Simulation summary

Calculations on a substitutional Al impurity at the Zn site in ordered Mg0.6Zn0.4O (C2/m) (1 in 6) with PBE+D3(BJ) (remark: doubtful: it includes the strain energy of another functional's geometry) yield a substitution energy of -1.01 eV. With RPBE+D3, we obtain for the (001) surface of CuAl4 (Immm) (7.0 Å film) a work function Φ of 3.96 eV. With DFT (PBE), we obtain for hcp aluminum (10-10) (12.3 Å film) a work function Φ of 4.02 eV. Experiment gives Al (Fm-3m) a work function of 4.1 eV (metal in Al-SiO2-Si contact). With DFT (PBEsol), we obtain for a substitutional Mo impurity at the Ta site in ordered Ta0.5Nb0.5C (P3m1) (1 in 9) a D(E) averaged from about 0.4 eV below to about 0.4 eV above EF of 0.717 states/eV per atom. Calculations on RuNiAl6 (11-20) (P-6m2) (4.2 Å film) with DFT (LDA) yield a surface energy of 1.49 J m⁻². Calculations on a neutral S vacancy (site 1 of 2) in ordered SiTe0.5S1.5 (C2) (36-atom cell, from the pure elements) with DFT (PBE) yield a ΔEf of 2.07 eV. Calculations on Mo4Cr4CN7 (P3m1) with rev-vdW-DF2 (remark: doubtful: it includes the strain energy of another functional's geometry) yield a formation energy of -0.57 eV per atom. With DFT (PBE), we obtain for a neutral Ge-on-Sn antisite in ordered Sn0.5Si1.5GeC (P3m1) (32-atom cell) (remark: doubtful) a D(E) averaged from about 0.4 eV below to about 0.4 eV above EF of 0.118 states/eV per atom. With WC, we obtain for the (11-20) surface of dicalcium nitride (Ca2N) (R-3m) (8.9 Å film) a theoretical Eg of 0.00 eV. With DFT (PBE), we obtain for TaSiC2 (11-20) (R3m) (4.8 Å film) a D(E) averaged from about 0.2 eV below to about 0.2 eV above EF of 0.283 states/eV per atom. With DFT (PBE), we obtain for KFe2As2 (101) (I4/mmm) (3.6 Å film) a magnetic moment of 0.87 Bohr magnetons per atom. With DFT (PBEsol), we obtain for MoTe4Br (P-1) a theoretical largest energy gap near the Fermi level of 0.784 eV and a theoretical E_gap (HOMO-LUMO) of 0.784 eV. With DFT (LDA), we obtain for Cu3Sn (100) (Pmmn) (8.7 Å film) a work function Φ of 4.74 eV. With PW91, we obtain for a substitutional P impurity at the N site (site 6 of 6) in ordered In0.5Ga0.5N (Cm) (1 in 18) a theoretical E_gap (HOMO-LUMO) of 0.180 eV. Calculations on a neutral P vacancy (site 4 of 4) in In2GaP2Sb (P3m1) (36-atom cell, from the pure elements) with MACE-MPA-0 (machine-learned potential) yield a ΔEf of 1.98 eV. With DFT (PBEsol), we obtain for a slab cut parallel to the (100) plane of Al3P2As (about 8 Å thick ({110} on the underlying cubic axes), with Sb for the outermost As) an E_vac − E_VBM of 5.50 eV.